1. K₂Pt₄SeS₅ (#8): r²SCAN cell volume per atom 23.6 Å^3/atom
2. Cu2AlF5 (Immm): PET-MAD-S 1.6 (machine-learned potential) cell volume per atom 10.8 Å^3/atom